* yttrium diffusion along the (10-11)[1-210] symmetric tilt grain boundary in hexagonal close-packed ruthenium: PBEsol (remark: the same calculation in r2SCAN missed its lab check) activation energy for diffusion along [1-210] (including any defect formation energy) 3.71 eV, activation energy for diffusion along [10-1-2] (including any defect formation energy) 4.47 eV, activation energy difference relative to bulk diffusion, along the easiest direction -0.89 eV, Qgb,min − Q_bulk + E_seg -1.68 eV